First-principles data

Q: What does SCAN give for HfO2 [Pca21] (-1.6% uniaxial strain along [010]) (remark: doubtful)?
A: The average electron effective mass is 1.70 m_0.

Q: What does DFT (PBEsol) give for Na2HI [P4/mmm] (under 1 GPa)?
A: The average electron effective mass is 0.47 m_0.

Task: estimate the AM05 result for ordered ZnS0.5Se0.5 [P3m1] ((0001) plane strained biaxially by +3%, remaining dimensions unchanged).
Answer: average electron effective mass 0.13 m_0

Task: estimate the PBEsol+U result for TiSiO4 [Cmmm] (on the lattice of SnSiO4).
Answer: average electron effective mass 0.88 m_0

Task: estimate the DFT (PBEsol) result for ZnGaAlO4 [Imma] (+2.4% equibiaxial strain in (001)).
Answer: average electron effective mass 0.28 m_0

Q: What does rev-vdW-DF2 give for WMoS3Se [P3m1] (+2% biaxial strain in the (0001) plane, other dimensions held)?
A: The average electron effective mass is 0.43 m_0.

Task: estimate the rev-vdW-DF2 result for ordered Sn0.25Ge0.75Se [Pm].
Answer: average electron effective mass 0.23 m_0

Task: estimate the DFT (PBEsol) result for GaBP2 [P-4m2] (remark: doubtful: the gap is so narrow that the bands may be inverted).
Answer: average electron effective mass 0.25 m_0

Q: What does LDA (VWN) give for LiBiO3 [R-3c]?
A: The average electron effective mass is 0.53 m_0.

Task: estimate the DFT (PBEsol) result for BaPbZr2O6 [P4/mmm] (-1.6% uniaxial strain along [001]).
Answer: average electron effective mass 0.44 m_0

Task: estimate the DFT (r2SCAN) result for InGaAlAs3 [Cm].
Answer: average electron effective mass 0.07 m_0

Task: estimate the DFT (r2SCAN) result for PbTiO3 (lead titanate) [Pm-3m] (keeping the PbHfO3 lattice) (remark: doubtful).
Answer: average electron effective mass 0.81 m_0

Q: What does DFT (PBEsol) give for LaYGa2O6 [R32] (under 15 GPa)?
A: The average electron effective mass is 0.55 m_0.

Q: What does DFT (LDA) give for MgSnZn2O4 [C2/m] (remark: doubtful)?
A: The average electron effective mass is 0.72 m_0.

Q: What does DFT (PBE) give for TiSn2S6 [P-3m1]?
A: The average electron effective mass is 0.97 m_0.

Task: estimate the DFT (PBEsol) result for CaTi2SnO6 [Fm-3m].
Answer: average electron effective mass 0.58 m_0